W(110) (clean surface), surface W atom (bonded to 10 W, and to Cl of the adsorbate; level with the adsorbate-free surface's top heavy atom; one of 2 alike) beside reacted SiCl2 (split into ClSi (on W) and Cl (on W)), areal coverage of 0.88 per square nanometer | r2SCAN+rVV10 (remark: other products may be lower) | minimum bond distance r_min(W–W) 2.66 Å | d_max(W–W) 3.20 Å | W–Cl bond length to the adsorbate 2.48 Å